TaNSe (P21/c), (001) surface, 5.6 Å film by PBEsol -> surface formation energy 1.22 J/m2
BeZnO2(110) surface (I-42d), 4.6 Å slab by PBEsol (remark: doubtful: it includes the strain energy of another functional's geometry) -> surface formation energy 1.58 J/m2